{"compound": "Ni2PtCo3Fe2", "space_group": "No. 65", "method": "GGA-PBEsol", "volumetric mass density [g/cc]": 11.08, "mean distance to the closest neighbouring atom [Å]": 2.475, "unit-cell edge length a [Å]": 7.144, "unit-cell parameter b [Å]": 7.168, "unit-cell edge length c [Å]": 3.518, "avg. NN distance at the Pt site (12 neighbors) [Å]": 2.543}
{"compound": "AlIn2Ga2N5", "space_group": "Immm", "method": "r2SCAN meta-GGA", "volumetric mass density [g/cc]": 7.292, "mean distance to the closest neighbouring atom [Å]": 2.128, "unit-cell edge length a [Å]": 3.090, "unit-cell parameter b [Å]": 4.422, "unit-cell edge length c [Å]": 15.53, "avg. NN distance at the Al site (6 neighbors) [Å]": 2.158}